Simulation summary

When orthorhombic Ba6N2Si5 [Pmmn, No. 59] is calculated with HSE06, the calculated band gap is 0.00 eV.

When orthorhombic Ca2N4WZn [Pmn21, No. 31] is calculated with r2SCAN, the ΔE_hull is 58 meV atom⁻¹, the energy of cohesion is 5.05 eV atom⁻¹, the ρ_calc is 5.29 g cm⁻³ and the formation energy per atom including spin-orbit coupling is -0.947 eV atom⁻¹.